First-principles data

Within rev-vdW-DF2//r2SCAN+rVV10, NF3 on α-cristobalite SiO2(101) with 2.4 trimethylsiloxy and 2.4 OH groups per nm² (molecularly adsorbed at 0.61 per nm²) (remark: not checked against measurements; one of several forms of this termination; at best metastable, as a reacted form is lower in r2SCAN+rVV10) is found to have an adsorption energy, defined as E(adsorbate/surface) − E(surface) − E(free adsorbate) of -0.19 eV.
Within rev-vdW-DF2, HCOOH adsorbed on Mo(110) with an O precoverage of 10.7 nm⁻² (cell cross-section 1.12 nm^2) (remark: this method missed its lab check on clean surfaces; the layer rearranges into a lower form than its reference) is found to have an energy of adsorption (negative = exothermic) of -1.12 eV and an adsorption energy relative to that on the clean surface (positive = destabilized) of 0.57 eV.
EtOH adsorbed on amorphous Al2O3 with 7.2 OH per nm² (molecularly adsorbed at 0.90 per nm²) was studied in RPBE-D3//r2SCAN+rVV10 (remark: not checked against measurements; one small patch, and a learned potential made the glass; the surface is metastable, as it has a lower form), where its adsorption energy, defined as E(adsorbate/surface) − E(surface) − E(free adsorbate) equals -0.97 eV.
Cl/Si(100)-p(2×2) (bare surface, buckled dimers) (coverage of 0.85 nm⁻²) was studied in HSE06-D3//r2SCAN+rVV10 (remark: the same calculation in r2SCAN+rVV10 missed its lab check), where its adsorption energy, defined as E(adsorbate/surface) − E(surface) − E(free adsorbate) equals -3.99 eV and its adsorption energy with respect to 1/2 Cl2(g) equals -2.67 eV.
HNEt2 adsorbed on fluorinated monoclinic HfO2(-111), with 18.3 F per nm² (molecularly adsorbed at 0.76 per nm²) was studied in ωB97M-V//r2SCAN+rVV10 (remark: not checked against measurements; the surface is metastable, as it has a lower form; a bond of the surface opens), where its adsorption energy, defined as E(adsorbate/surface) − E(surface) − E(free adsorbate) equals -1.43 eV.
Within RPBE//rev-vdW-DF2, AlH2Cl adsorbed on Ru(0001) (remark: the same calculation in rev-vdW-DF2 missed its lab check) is found to have an energy of adsorption (negative = exothermic) of -2.94 eV and a formation energy, ΔE_form, using solid Al, HCl gas and H2 gas as references of -3.15 eV.